[RPBE] ordered Cd0.5Hg0.5S [Pmn21], (100) face, t_film = 6.2 Å: E_vac − E_CBM = 4.05 eV
[PBE0@PBE] phenacite-type Ge3N4, (0001) face, t_film = 6.2 Å: E_vac − E_CBM = 4.41 eV
[DFT-HSE06] InAlSbBi [R3m], (11-20) face, t_film = 4.6 Å: E_vac − E_CBM = 3.50 eV
[optB88-vdW] Pt3SeS5 [R3], free-standing 2D crystal, 1-layer-thick film (remark: doubtful): E_vac − E_CBM = 4.76 eV
[DFT-PBE] Ga3P2Sb [P3m1], (11-20) face, t_film = 4.0 Å: E_vac − E_CBM = 3.64 eV
[DFT-PBE] SnGe [F-43m], (110) surface, 11.0 Å film, hydrogen-capped: E_vac − E_CBM = 4.18 eV
[DFT (LDA)] Zn3Si2GeN6 [P31m], (10-10) face, t_film = 9.4 Å: E_vac − E_CBM = 4.77 eV
[PBE+D3(BJ)] rhombohedral Sb2Se3, free-standing 2D crystal, 3L: E_vac − E_CBM = 4.92 eV; vs observed: Sb2Se3 (Pnma): electron affinity 4.15 eV
[DFT-PBE] BiSbSeTe2, point defect Va_Te^0 (next to 2 Bi and 1 Sb) in a sheet, calculated in a cell of 20 atoms (remark: doubtful): E_vac − E_CBM = 4.24 eV
[rSCAN] vacancy-ordered double perovskite Rb2SnBr6, (111) face, t_film = 6.1 Å: E_vac − E_CBM = 4.62 eV
[DFT-PBEsol] Ca3BN3 [P4/mmm], (110) face, t_film = 12.5 Å: E_vac − E_CBM = 2.06 eV
[HSE03] Ga2AlP2Sb [P3m1], (11-20) face, t_film = 8.1 Å: E_vac − E_CBM = 3.91 eV
[HSE06@PBE] Li2O [Fm-3m], (111) surface, 21.4 Å film: E_vac − E_CBM = 0.91 eV
[DFT-PBEsol] open-framework Si (Si24), (001) face, H-terminated 19.1 Å slab: E_vac − E_CBM = 3.93 eV
[DFT-PBE] ordered SnS1.4Se0.6, free-standing 2D crystal (remark: doubtful): E_vac − E_CBM = 5.33 eV
[DFT-PBE] SnSiO4 [Cmmm], (010) surface, 9.7 Å film: E_vac − E_CBM = 5.59 eV
[DFT-PBE] Ti2SnGeO8 [Immm], (001) surface, 9.8 Å film: E_vac − E_CBM = 5.85 eV
[DFT-PBEsol] ordered GaAs0.4Sb0.6 [R3m], (11-20) face, t_film = 6.4 Å: E_vac − E_CBM = 4.50 eV
[r²SCAN+D3(BJ)] In5NP3As [Imm2], (010) surface, 8.2 Å film: E_vac − E_CBM = 4.49 eV
[DFT-PBE] cuprite (Cu2O), (111) face, t_film = 7.4 Å: E_vac − E_CBM = 4.33 eV; vs observed: Cu2O (cuprite, Pn-3m): electron affinity 3.1 eV (300 K, approximate value)
[DFT-PBEsol] Mg2SnS3 [Immm], (010) face, t_film = 11.0 Å: E_vac − E_CBM = 2.79 eV
[DFT-PBEsol] ordered Sn0.5Ge0.5N [Ima2], (010) face, t_film = 3.8 Å: E_vac − E_CBM = 4.14 eV
[DFT-HSE06] rutile TiO2 [P42/mnm], (100) surface, 11.6 Å film: E_vac − E_CBM = 5.11 eV; vs observed: TiO2 (rutile, P42/mnm): electron affinity 3.9 eV (approximate)
[DFT (LDA)] Sn2AsBr [Pmn21], free-standing 2D crystal, 1-layer-thick film: E_vac − E_CBM = 4.87 eV
[DFT-PBE] ZrS2 [P21/c], (010) face, t_film = 12.7 Å: E_vac − E_CBM = 3.36 eV
[DFT-PBE] chalcopyrite CuInSe2, (110) face, t_film = 4.2 Å: E_vac − E_CBM = 4.06 eV; vs observed: CuInSe2 (I-42d): electron affinity 4.58 eV
[HSE06@PBE] GaAlB2N4 [P3m1], (11-20) face, t_film = 5.8 Å: E_vac − E_CBM = 2.72 eV
[DFT-PBEsol] WAlN2 [P3m1], (11-20) face, t_film = 5.9 Å: E_vac − E_CBM = 3.56 eV
[LAK] MgCd2SeTe2 [Cm], (010) face, t_film = 9.0 Å: E_vac − E_CBM = 3.56 eV
[rev-vdW-DF2] Sn2Ge2SeTe3 [Pm], sheet, 2 layers (remark: doubtful): E_vac − E_CBM = 3.83 eV
[DFT-PBEsol] NaSnP [P63mc], (11-20) face, t_film = 3.9 Å: E_vac − E_CBM = 2.75 eV
[HSE06@PBE] Al8Te2Se3S3 [Cm], free-standing 2D crystal, 1-layer-thick film (remark: doubtful): E_vac − E_CBM = 3.51 eV